Computed values

formula  system  functional  remark  transition-state energy relative to the separated reactants [eV]
clean TiN(100)  reaction MoO2Cl2 → MoO2Cl2* (between the inhibitors) at a full inhibitor layer of acetylacetone (enol) (bound by Hacac → C5H7O2* + ½ H2; 3.4 per nm²), less one molecule per cell,, 1.78 nm² cell  rev-vdW-DF2//r2SCAN+rVV10  not checked against measurements; the top may be a constrained point on the way into the layer  -0.62